## NbV2C2 (R-3m), (11-20) surface, 10.5 Å film
r²SCAN results
E_vac − E_F: 3.65 eV

## tetragonal Hf4FeSi (P4/mcc)
r2SCAN+rVV10 results
density of states N(E) averaged over approximately E_F ± 0.4 eV: 0.936 states/eV per atom